DFT results

crystal & case & functional & result \\
\hline
the transition state of the gas-phase protolysis RuOF4 + (CH3)2NNH2 → RuO(CH3N(CH3)NH)F3 + HF & singlet path & ωB97X-D3(BJ) & d(Ru–F) of the breaking bond 2.18 Å; Mayer bond order of the scissile ruthenium–fluorine bond 0.43; d(H–N) of the breaking bond 1.23 Å; Mayer bond order of the scissile hydrogen–nitrogen bond 0.50; forming Ru–N bond length 2.08 Å; Mayer bond order of the forming Ru-N bond 0.87 \\
gas-phase protonolysis TS for RuOF4 + H2O2 → RuO(OOH)F3 + HF & on the S = 0 spin surface & ωB97X-D3(BJ) & d(Ru–F) of the breaking bond 2.10 Å; Mayer bond order of the scissile ruthenium–fluorine bond 0.49; d(H–O) of the breaking bond 1.16 Å; Mayer bond order of the scissile hydrogen–oxygen bond 0.54; forming Ru–O bond length 2.03 Å; Mayer bond order of the forming Ru-O bond 0.73 \\
product complex (PC) for the ligand exchange RuHF4(g) + SiH4(g) → RuH2F3(g) + SiH3F(g) & quartet state & ωB97X-V & Ru–F distance (bond broken in the reaction) 2.21 Å; Mayer bond order of the reaction's scissile Ru–F bond 0.21; Si–H distance (bond broken in the reaction) 3.51 Å; Mayer bond order of the reaction's scissile Si–H bond 0.00; r_Ru–H (bond formed during the reaction) 1.66 Å; Mayer bond order (MBO) of the Ru–H bond created during the reaction 0.82 \\
gas-phase protonolysis TS for RuOF4 + HI → RuOF3I + HF & on the S = 0 spin surface & ωB97X-D3(BJ) & d(Ru–F) of the breaking bond 1.97 Å; Mayer bond order of the scissile ruthenium–fluorine bond 0.59; d(H–I) of the breaking bond 1.68 Å; Mayer bond order of the scissile hydrogen–iodine bond 0.79; forming Ru–I bond length 2.78 Å; Mayer bond order of the forming Ru-I bond 0.71 \\